Calculated properties

scalar-relativistic r²SCAN run on isolated P⁰–Pb⁰ atom pair, lowest-lying state found, classical elastic scattering, repulsive part of the interaction, vs. relative kinetic energy (remark: not checked against measurements) finished: transport cross section at 100 eV = 4.35 Å², transport cross section at 300 eV = 2.68 Å², transport cross section at 1000 eV = 1.44 Å², transport cross section at 3000 eV = 0.726 Å²
unimolecular rate theory on ωB97M-V//PBE0-D3(BJ) run on gaseous SiCl3OCH(CH2N(CH3)2)(CH3), 10 Pa in 100 Pa N2 (remark: this method missed its lab check on main-group rates; faster routes may be missing) finished: log10 of the total unimolecular decomposition rate constant in s⁻¹ at 100 °C, one-step channels = -18.1, log10 of the total unimolecular decomposition rate constant in s⁻¹ at 200 °C, one-step channels = -11.2, log10 of the total unimolecular decomposition rate constant in s⁻¹ at 300 °C, one-step channels = -6.7, log10 of the total unimolecular decomposition rate constant in s⁻¹ at 400 °C, one-step channels = -3.5, temperature needed for one-step unimolecular decomposition at a total rate of 0.01 s⁻¹ = 455 °C
DFT (r2SCAN) run on 4H-SiC (P63mc, no. 186), O in an interstitial position neighboring O in an interstitial position, 4H, q = 0, Cs symmetry finished: length of the shortest O–C bond at the defect center = 1.390 Å, 2nd-shortest O-C bond distance at the defect site = 1.421 Å, total spin moment m_spin = 0 μB
ωB97X-D3(BJ) run on initial complex of MoF5 with SiH2Cl2 on the gas-phase ligand-exchange pathway to MoClF4 + SiH2ClF, spin doublet finished: entropy change from the isolated reactants at 298 K and 1 bar = -160.4 J/(mol K), Σq_Hirshfeld (atoms of reactant 1) = -0.17 e, net spin population (α − β) on the first reactant moiety = 0.99
DFT (r2SCAN) run on monoclinic ZnGaInO4 (P2/m, no. 10), Co on the Ga site, ordered cation sublattice, most stable configuration taken separately for each charge state (remark: the supercell may bias an open shell's anisotropy; not checked against measurements) finished: lowest principal elastic dipole moment at charge 0 (positive sign: defect expands the lattice) = -0.6 eV, middle principal value of the elastic dipole tensor Pij at q = 0 (positive = expands the crystal) = 0.4 eV, P1 in the 0 charge state (elastic dipole principal values ordered P1 ≥ P2 ≥ P3, positive for dilatation of the crystal) = 1.0 eV
r²SCAN+rVV10 on rescaled rev-vdW-DF2 geometries run on nitrogen outdiffusion at the molybdenum (110) surface, N coverage 5.3 nm⁻² (3 per cell), least strongly bound atom, lowest-energy site at depth 2.15–4.3 Å → lowest-energy subsurface site at depth ≤ 2.15 Å, others stay on the surface (remark: not checked against measurements) finished: ZPE-uncorrected overall barrier = 1.41 eV
r²SCAN+rVV10 run on clean Ir(111), surface Ir atom (bonded to 9 Ir, and to N of the adsorbate; 0.2 Å above the adsorbate-free surface's top heavy atom) beside intact adsorbed NF3, adsorbed at a surface density of 0.98 × 10¹⁴ per cm² (remark: at best metastable, as a reacted form is lower) finished: shortest Ir–Ir bond = 2.74 Å, largest bonded Ir–Ir distance = 2.79 Å, bond length between surface Ir and adsorbate N = 2.03 Å
r²SCAN+rVV10 run on bare Cu(111), RuO4 adsorbed on a full inhibitor layer of 1-hexyne (bound by BuCCH → C6H9* + ½ H2; 6.1 per nm²), 1.48 nm² cell (remark: it binds more strongly between the inhibitors; the adsorbed precursor is ionized, so this holds only at about one per cell) finished: shortest O–H distance between the molecule and an inhibitor (O in the molecule, H in the inhibitor) = 2.38 Å, precursor Ru height above the top non-hydrogen atom of the undisturbed layer = 2.9 Å, Q_Bader(adsorbate) = -0.51 e
r²SCAN+rVV10 run on clean α-Al2O3(0001) slab, C atom (bonded to 3 H and C; 2.9 Å above the adsorbate-free surface's top heavy atom) of intact adsorbed AlEt3, adsorbed at a surface density of 0.73 × 10¹⁴ per cm² (remark: at best metastable, as a reacted form is lower) finished: bonded C–H distance = 1.09 Å, C–C bond length = 1.54 Å
DFT (r2SCAN) run on amorphous 1:1:4 indium-gallium-zinc oxide, O atom (bonded to 2 Ga and 2 Zn; to 2 Ga and 1 Zn without the defect; 3.58 Å from the defect) at an O vacancy (charge +2; the missing O was bonded to 1 Ga and 3 Zn; nearest metals Zn at 2.2 Å, Zn at 2.4 Å, Ga at 2.4 Å, Zn at 2.6 Å and Ga at 3.1 Å) (remark: not checked against measurements; a learned potential made the glass; without the cell's charged background, about 0.2 eV higher per unit of positive charge; with the core hole its sign may differ) finished: initial-state O 1s core-level shift (CLS) from the mean O binding energy in the defect-free film = 0.23 eV, change in the atom's initial-state O 1s binding energy on introducing the defect = -0.05 eV
transition-state theory on CCSD(T)//PBE0-D3(BJ) run on gas-phase reaction BiPh3 + H2O → BiPh2(OH) + C6H6 (remark: not checked against measurements; the barrier from the reactants' complex may be much higher) finished: base-10 logarithm of the per-molecule reaction rate in s⁻¹ at 200 °C and p(co-reactant) = 100 Pa = -13.8, base-10 logarithm of the per-molecule reaction rate in s⁻¹ at 300 °C and p(co-reactant) = 100 Pa = -10.9, base-10 logarithm of the per-molecule reaction rate in s⁻¹ at 400 °C and p(co-reactant) = 100 Pa = -8.9
HSE06 + Boltzmann transport with a constant relaxation time run on hexagonal Zr5GeSb3 (P63/mcm, no. 193), crystal structure from r2SCAN (remark: the same calculation in r2SCAN missed its lab check on Hall coefficients for a constant mean free path) finished: ordinary Hall effect (OHE) coefficient in a weak a-axis magnetic field at 295 K (negative for electrons) = -23.1 ×10⁻¹⁰ m³/C, normal Hall coefficient at 295 K in a weak magnetic field parallel to c (negative for n-type conduction) = -11.6 ×10⁻¹⁰ m³/C, direction-averaged ordinary low-field Hall coefficient RH at 295 K (negative for electrons) = -19.3 ×10⁻¹⁰ m³/C